First-principles data

Compound & Space group & System & Functional & Remark & Result & measured \\
\hline
Zn$_4$Cu$_2$Y$_3$ (001) & C2/m, monoclinic & 22.7 Å thick film & HSE12s & doubtful: it includes the strain energy of another functional's geometry & surface energy per unit area 1.04 J/m2 & - \\
orthorhombic BaSiO$_3$ & - & Si-site Ge, 1/8 substitution & DD-RSH-CAM & - & calculated largest gap near E$_F$ 8.441 eV; calculated energy of the lowest unoccupied state relative to the highest occupied state 8.441 eV & - \\
Ba3Ti2O7 & I4/mmm & - & SevenNet-0 (machine-learned potential) & - & atomic volume 14.7 Å3/atom & - \\
rock-salt LiI (110) & - & 10.5 Å thick film & sX-LDA & - & calculated band gap E$_g$ 4.02 eV & bulk LiI (rock salt, Fm-3m): band gap 6.1 eV (mostly low-temperature values) \\
La$_6$GeTe$_5$ & C2/m, monoclinic & Te-site Cl (site 3 of 3), 1/15 substitution & vdW-DF & doubtful: it includes the strain energy of another functional's geometry & energy of substitution -0.37 eV & - \\
Zn$_4$AuCa$_2$Si$_3$ & P$\bar{4}$m2, tetragonal & neutral Au interstitial, supercell of 30 atoms & PBEsol & - & density of states within about 0.4 eV of the Fermi energy 0.224 states/eV per atom & - \\
Os$_3$UB$_2$ & P6/mmm, hexagonal & Os-site Ir, 16.7% Ir doping & PBEsol & - & density of states within about 0.4 eV of the Fermi energy 0.771 states/eV per atom; spin polarization P close to the Fermi level 31.53 %; total spin moment per cell 2.485 μ_B; maximum local spin moment 1.232 μ_B & - \\
Al$_2$Ir$_2$FeMnHf$_2$ & P$\bar{4}$m2, tetragonal & Ir-site In (site 1 of 2), 1/8 substitution & r²SCAN & - & density of states within about 0.4 eV of the Fermi energy 0.566 states/eV per atom; spin polarization P close to the Fermi level -12.91 %; total spin moment per cell 21.43 μ_B; maximum local spin moment 3.933 μ_B & - \\
Fe$_7$Mn & Cmmm, orthorhombic & - & SevenNet-l3i5 (machine-learned potential) & - & atomic volume 11.3 Å3/atom & - \\
Pd3Te2 & - & (010) film, about 11 Å thick & PBEsol & - & calculated band gap E$_g$ 0.00 eV & - \\
Hg$_4$MgSSe$_4$ & Cm, monoclinic & - & HSE06 & - & calculated band gap E$_g$ 0.29 eV & - \\
L12 Pd$_3$Fe & - & Fe-site Ir, 1/8 substitution & BEEF-vdW & - & energy of substitution 1.07 eV & - \\
SiGeS$_2$Se$_2$ & P2$_1$, monoclinic & - & HSE12 & doubtful: it includes the strain energy of another functional's geometry & mixing energy relative to SiSSe and GeSSe in the P21/c structure -0.807 meV atom⁻¹ & - \\
SnZn$_3$Y$_4$ (10$\bar{1}$0) & R$\bar{3}$m, rhombohedral & 4.4 Å thick film & WC & doubtful: it includes the strain energy of another functional's geometry & surface energy per unit area 1.41 J/m2 & - \\
HfNi2Si2 & I4/mmm & - & HSE06 & - & density of states within about 0.4 eV of the Fermi energy 0.338 states/eV per atom & - \\
RhRu$_5$ (10$\bar{1}$0) & R32, rhombohedral & 4.0 Å thick film & HSE06 & doubtful: it includes the strain energy of another functional's geometry & surface energy per unit area 3.28 J/m2 & - \\
Cu$_2$Ni$_5$Ti & I4/mmm, tetragonal & - & PBEsol & - & lowest zone-centre optic mode frequency (negative when imaginary) 158.2 1/cm & - \\
Al$_{11}$RhLa & P$\bar{1}$, triclinic & neutral Al vacancy defect (next to 12 Al, 1 La and 1 Rh), 26-atom simulation cell, with respect to the elemental phases & r2SCAN+rVV10 & doubtful: it includes the strain energy of another functional's geometry & E$_f$ 0.95 eV & - \\
La3NiBi & R-3m & - & PBEsol & - & density of states within about 0.4 eV of the Fermi energy 1.149 states/eV per atom & - \\
In3AsSSe2 & Pmn21 & (100) surface, 6.2 Å film & HSE06 & - & calculated direct gap E$_g$,dir 1.995 eV & - \\
Pd5Ni4 & Immm & - & PBEsol & - & lattice parameter a 2.675 Å; lattice parameter b 8.002 Å; c lattice constant 10.82 Å & - \\
triclinic WCuO$_4$ & P$\bar{1}$, triclinic & - & HSE06 & not the ground state & calculated band gap E$_g$ 2.93 eV & band gap 2.3 eV \\
Mg5Zn & Pmmm & Cd substituting for Zn, 1 in 12 & optB88-vdW & doubtful: it includes the strain energy of another functional's geometry & energy of substitution 0.03 eV & - \\
GaHf$_4$GeC$_2$ (11$\bar{2}$0) & P$\bar{6}$m2, hexagonal & 8.2 Å thick film & r2SCAN+rVV10 & - & work function 3.48 eV & - \\
V$_3$AsN & Cmcm, orthorhombic & - & PBEsol & - & atomic volume 11.6 Å3/atom & - \\
Bi$_2$O$_2$ClBr & - & 2D sheet, -2% in-plane biaxial strain & MS2 & - & electron affinity (EA) 4.37 eV & - \\
MoFe$_2$ & P6$_3$/mmc, hexagonal & - & PBEsol+SOC & doubtful & density of states within about 0.4 eV of the Fermi energy 1.234 states/eV per atom; maximum local spin moment 1.002 μ_B; maximum absolute m$_{orb}$ over all atomic sites 0.047 μ_B & - \\
TlCrVI6 & P312 & (11-20) surface, 10.6 Å film & TASK & - & net spin moment 0.67 μB per atom & - \\
In$_4$AuPd (101) & P4/mmm, tetragonal & 7.4 Å thick film & vdW-DF3-opt2 & - & density of states within about 0.2 eV of the Fermi energy 0.401 states/eV per atom & - \\
ZnCaTeO$_5$ & C2/c, monoclinic & Zn-site Ga, 1/4 substitution & HSE06 & - & calculated largest gap near E$_F$ 3.136 eV; calculated energy of the lowest unoccupied state relative to the highest occupied state 0.000 eV & - \\
Nb2AgF12 & P-1 & - & r²SCAN & doubtful: it includes the strain energy of another functional's geometry & heat of formation -2.92 eV atom⁻¹ & - \\
CoPt3Se6 & R-3 & - & PET-OMat-S (machine-learned potential) & - & heat of formation -0.25 eV atom⁻¹ & - \\